Task: estimate the DD-r2SCANH with spin-orbit coupling result for double perovskite Sr2ScNbO6 (space group P21/c).
Answer: DD-r2SCANH minimum direct gap minus fundamental gap 0.03 eV

Task: estimate the DD-r2SCANH with spin-orbit coupling result for K3AlTe3 (space group P21/c).
Answer: DD-r2SCANH minimum direct gap minus fundamental gap 0.10 eV

Task: estimate the DD-r2SCANH with spin-orbit coupling result for Sr3Ga3TaSi2O14 (space group P321).
Answer: DD-r2SCANH minimum direct gap minus fundamental gap 0.09 eV

Task: estimate the DD-r2SCANH with spin-orbit coupling result for BaBiO(BO3) (space group Pnma).
Answer: DD-r2SCANH minimum direct gap minus fundamental gap 0.15 eV